tetragonal WMoN (I4$_1$md, no. 109), (110)-oriented surface, 4.5 Å thick by DFT-PBE -> surface energy per unit area 2.9 J/m^2
orthorhombic tridymite (SiO$_2$) (C222$_1$, no. 20), (110)-oriented surface, 13.1 Å thick by SevenNet-0 (machine-learned potential) -> surface energy per unit area 1.6 J/m^2; vs experiment: SiO2 (phase not stated): mean surface energy 0.307 J/m² (silica)
cubic BaPtSi (P2$_1$3, no. 198), (001)-oriented surface, 13.3 Å thick by DFT-PBE (remark: doubtful: it includes the strain energy of another functional's geometry) -> surface energy per unit area 1.0 J/m^2
LaB5P (P4mm), (110) surface, 5.9 Å film by PET-OMat-S (machine-learned potential) -> surface energy per unit area 2.0 J/m^2
rhombohedral CoMnN$_2$ (R3m, no. 160), (11$\bar{2}$0)-oriented surface, 7.4 Å thick by DFT-PBEsol (remark: doubtful) -> surface energy per unit area 1.5 J/m^2
orthorhombic WGeSi (Cmmm, no. 65), (100)-oriented surface, 7.0 Å thick by DFT-PBE -> surface energy per unit area 1.9 J/m^2
tetragonal Hg$_3$SeTe$_2$ (I$\bar{4}$m2, no. 119), (100)-oriented surface, 9.0 Å thick by PET-OMat-S+D3(BJ) (machine-learned potential) -> surface energy per unit area 0.3 J/m^2
rhombohedral CdGeP$_2$ (R3m, no. 160), (11$\bar{2}$0)-oriented surface, 6.0 Å thick by PET-OMat-S (machine-learned potential) -> surface energy per unit area 0.4 J/m^2